Simulation summary

According to ωB97M-V/SMD//B3LYP-D4, the second transition state in the aqueous oxidation of the Si-H bond of SiH2(SiH3)-H (a cluster model of silicon) by H2O2 with NH3 (3 further explicit waters, etchant at 1 mol/L, its parts already together, multistep oxidation; at this point: H-O forms, Si-H breaks and O-O breaks) has a Wiberg bond index (WBI) for the Si-H bond to the departing group of 0.54, an IAO partial charge of the central Si of 0.64 e and an IAO charge q(H) of the leaving atom of -0.19 e. According to ωB97M-V/SMD//B3LYP-D4, the second transition state in the aqueous oxidation of the Si-H bond of Si(SiH3)2F-H (a cluster model of silicon) by H2O2 with F⁻ (3 further explicit waters, etchant at 1 mol/L, its parts already together, multistep oxidation; at this point: H-O forms, Si-H breaks, O-O breaks and H transfer) has a Wiberg bond index (WBI) for the Si-H bond to the departing group of 0.56, an IAO partial charge of the central Si of 0.90 e and an IAO charge q(H) of the leaving atom of -0.18 e.